- α-cristobalite SiO2(101) surface with a single-silanol density of 4.9 nm⁻², reaction O-H* + Zr(NMe2)4 → O-Zr(NMe2)3* + HNMe2 (first ligand exchange), surface supercell of 1.63 nm²: ωB97M-V//r2SCAN+rVV10 (remark: not checked against measurements) adsorption energy of the reactant before it reacts (negative values mean binding) -1.03 eV, ΔE_rxn from the separated reactants to the separated products -1.68 eV, reaction energy at the most stable site found, from separated reactants to separated products -1.94 eV, energy change from separated reactants to products still adsorbed on the surface -2.68 eV, desorption energy of the gas-phase product 1.00 eV
- clean Si(001)-2×1, reaction SiH2(g) → SiH2* (addition to dangling bonds; the Si atom bridges the two sites) at neighbouring atoms of two dimers in one row (bare Si and bare Si), 2.36 nm² cell: r2SCAN+rVV10 (remark: not checked against measurements; a structure isn't fully relaxed; one of the step's bonds has already formed) adsorption energy of the reactant before it reacts (negative values mean binding) -3.72 eV